DFT results

r²SCAN+SOC predicts that B replacing N (BN) (next to 4 Nb and 2 Ta) in TaNbN$_2$ (#44) (12.5% B) (remark: doubtful) has an electronic DOS in a window of about ±0.4 eV centered on the Fermi energy of 0.337 states/eV per atom.

PBE predicts that Hf replacing Zr (HfZr) in B33 ZrNi (1 in 12) has an electronic DOS in a window of about ±0.4 eV centered on the Fermi energy of 0.838 states/eV per atom.